Simulation summary

| Formula | Symmetry | Method | Result |
|---|---|---|---|
| Ca3SnSe4 | Cmmm | the study of doping limits (r²SCAN, against HSE06's band edges) | p-type doping limit above the valence-band top -0.48 eV; n-type doping limit below the conduction-band bottom 1.37 eV |
| Hg1 Mg3 Te4 | I-42m | the study of doping limits (r²SCAN+rVV10, against HSE06's band edges) | p-type doping limit above the valence-band top 0.30 eV; n-type doping limit below the conduction-band bottom 0.34 eV |
| AgHg2InSe4 | I-4 | the study of doping limits (r²SCAN+rVV10, against HSE06's band edges) | p-type doping limit above the valence-band top 0.41 eV; n-type doping limit below the conduction-band bottom -0.547 eV |
| AgCuZnGeTe4 | I-4 | the study of doping limits (r²SCAN+rVV10, against HSE06's band edges) | p-type doping limit above the valence-band top -0.02 eV; n-type doping limit below the conduction-band bottom 0.61 eV |
| Bi1 Cd2 O6 Sb1 | P21 | the study of doping limits (r²SCAN, against HSE06's band edges) | p-type doping limit above the valence-band top 1.45 eV; n-type doping limit below the conduction-band bottom 0.62 eV |
| Cd3 Mg1 Se4 | P-43m | the study of doping limits (r²SCAN+rVV10, against HSE06's band edges) | p-type doping limit above the valence-band top 0.08 eV; n-type doping limit below the conduction-band bottom -0.63 eV |
| AgInSnS4 | Imma | the study of doping limits (r²SCAN+rVV10, against HSE06's band edges) | p-type doping limit above the valence-band top 0.69 eV; n-type doping limit below the conduction-band bottom -0.28 eV |
| In2SeS2 | I41/amd | the study of doping limits (r²SCAN, against HSE06's band edges) | p-type doping limit above the valence-band top 0.47 eV; n-type doping limit below the conduction-band bottom -0.50 eV |
| K2 Se2 | P-62m | the study of doping limits (r²SCAN+rVV10, against HSE06's band edges) | p-type doping limit above the valence-band top -0.38 eV |
| Mg4CdTe5 | I-4 | the study of doping limits (r²SCAN, against HSE06's band edges) | p-type doping limit above the valence-band top 0.20 eV; n-type doping limit below the conduction-band bottom 0.19 eV |
| Mg2InSbN4 | Pc | the study of doping limits (r²SCAN+rVV10, against HSE06's band edges) | p-type doping limit above the valence-band top 1.46 eV; n-type doping limit below the conduction-band bottom 0.112 eV |
| Ba1 O3 Zn2 | Cmc21 | the study of doping limits (r²SCAN, against HSE06's band edges) | p-type doping limit above the valence-band top 0.44 eV; n-type doping limit below the conduction-band bottom 0.27 eV |
| La1 O12 Sc4 Y3 | Pm | the study of doping limits (r²SCAN, against HSE06's band edges) | p-type doping limit above the valence-band top 0.79 eV |
| spinel CdSc2S4 | - | the study of doping limits (r²SCAN+rVV10, against HSE06's band edges) | p-type doping limit above the valence-band top 0.15 eV; n-type doping limit below the conduction-band bottom -0.60 eV |
| Lu2MgTe4 | P2/m | the study of doping limits (r²SCAN+rVV10, against HSE06's band edges) | p-type doping limit above the valence-band top 0.25 eV; n-type doping limit below the conduction-band bottom -0.34 eV; higher doping limit 0.25 eV |
| RbAgZrS3 | Cmcm | the study of doping limits (r²SCAN, against HSE06's band edges) | p-type doping limit above the valence-band top 0.33 eV |